GaAs (gallium arsenide), arsenic-on-gallium antisite next to a vacancy on the gallium sublattice (AsGa–VGa), charge -2, spin 1/2, about Cs symmetry, nucleus: As with 3 Ga at 2.47 to 2.51 Å and 1 As at 2.54 Å, 4.19 Å from the atom with the most spin, mean of 2 alike by HSE06 hybrid DFT (remark: the isotropic part lacks core polarization; in a test radical the isotropic part was over 25% off the all-electron value) → principal HFCC A(⁷⁵As), smallest in magnitude 128 MHz, ⁷⁵As hyperfine principal component A2 (ordered by magnitude) 130 MHz, arsenic-75 hyperfine tensor eigenvalue with the largest absolute value 273 MHz